Simulation summary

r2SCAN meta-GGA gives Sc substituting for Ta in TiTaNbRu3 (P4mm) (1 in 4) an a of 3.096 Å, a cell parameter along the c axis of 9.583 Å, an average bond length at the dopant site (8 nearest neighbors) of 2.708 Å and a volumetric strain based on volume per atom of -0.254 %.
HSE06 hybrid DFT predicts that CoPd$_4$Al$_5$ (P4/mmm, #123) has a mean density of states in a window of roughly ±0.2 eV centred on E$_F$ of 0.262 states/eV per atom, a spin polarisation near the Fermi level of -10.94 % and a largest on-site spin moment of 1.469 μB.
r2SCAN meta-GGA gives a N-for-C substitution in TiV$_2$C$_2$ (Immm, #71) (doped with 7.14% nitrogen) a mean density of states in a window of roughly ±0.4 eV centred on E$_F$ of 0.410 states/eV per atom.
Stillinger-Weber (force field) gives Cd$_2$Zn$_2$TeS$_3$ (Cm, #8) an average volume per atom of 24.3 Å³/atom.